Task: estimate the the study of a defect (r2SCAN, against HSE06's band edges) result for interstitial As in HgCuAgGeTe4 (I-4).
Answer: formation energy of the defect with the Fermi level at mid-gap, under growth conditions that favour it 1.73 eV and formation energy of the interstitial with the Fermi level at midgap, referenced to the pure element 1.63 eV

Task: estimate the r²SCAN result for the (110) surface of TiVRe2 (Fm-3m).
Answer: WF 4.70 eV

Q: What does RPA, on RPBE's structures give for the (0001) facet of NiWP2 (P6_3/mmc)?
A: The CO adsorption energy E_ads calculated within the random-phase approximation (RPA) is -1.33 eV.

Q: What does GGA-PBEsol give for Sc2AsSe (R-3m)?
A: The ΔEf is -1.60 eV per atom.

Q: What does r²SCAN give for the (001) facet of Mo3Ti5 (Pmm2) (remark: on the first side of (001), next to Ti)?
A: The Ea(CH4* dissociation, r2SCAN) is 0.65 eV, the r²SCAN barrier height Eb for dissociative chemisorption of gaseous CH4 is 0.551 eV, the r2SCAN dissociative adsorption energy of CH4 (adjacent fragments) is -0.81 eV and the CH4 dissociation TS energy (r2SCAN) is 0.55 eV.

Task: estimate the a hydrogen-like model (on r2SCAN's band mass) result for interstitial Ag in In3Ga5O12 (Ia-3d) (remark: a hydrogen-like estimate).
Answer: donor level below the CBM 0.01 eV

Q: What does r²SCAN give for MoTaTe4 (Pmn2_1)?
A: The K0 is 37 GPa.

Task: estimate the r²SCAN result for NbSiO4 (I4_1/amd).
Answer: density 4.80 g/cm³, energy above the convex hull of competing phases 101 meV atom⁻¹ and cohesion energy 6.55 eV per atom

Q: What does r²SCAN give for Ca13Ir2 (P-1)?
A: The magnetic moment per atom is 0.00 μB/atom.

Task: estimate the r²SCAN result for TlTaTi2 (P4/mmm).
Answer: volume 18.6 A^3/atom

Task: estimate the r²SCAN result for MoRu6Al5 (Immm).
Answer: K0 236 GPa

Q: What does r²SCAN give for RuBaP (P4/nmm)?
A: The density is 5.43 g/cm³, the energy above the convex hull of competing phases is -16 meV atom⁻¹, the cohesion energy is 4.89 eV per atom and the density of states at the Fermi level is 0.58 per eV per atom.

Task: estimate the r2SCAN+rVV10 result for GaCu3Te4 (I-42m).
Answer: magnetic moment per atom 0.00 μB/atom

Q: What does GGA-PBEsol give for Y7SbS5 (Cmcm)?
A: The magnetic moment per atom is 0.00 μB/atom.

Task: estimate the r²SCAN result for a neutral vacancy on the Mg sublattice in Cd4Au2Mg5 (Pbam) (Mg-rich).
Answer: formation energy 0.78 eV

Task: estimate the r²SCAN result for the (115) facet of Al4PdNi15 (P4/mmm).
Answer: r2SCAN molecular adsorption energy of H2O -0.50 eV